chalcopyrite AgGaS2 [I-42d], +3% uniaxial strain along [100], other dimensions held by WC -> E_strain 5.290 meV per atom, uniaxial stress (+ tensile, − compressive) 2.610 GPa
Sb4S3 [R-3m] by r2SCAN+D3(BJ) -> volume 26 A^3/atom